reaction CoCp(CO)* → Co(Cp)* + CO* on Co(0001); rev-vdW-DF2 (remark: the saddle has no imaginary mode on a rigid slab; the barrier may be far too high, as the path may not begin at the reactant's lowest pose; an earlier saddle may be higher); breaking Co-O bond distance at the TS 2.90 Å; net QTAIM charge on the adsorbate in the transition state -0.81 e; ZPE difference between transition state and initial state -0.16 eV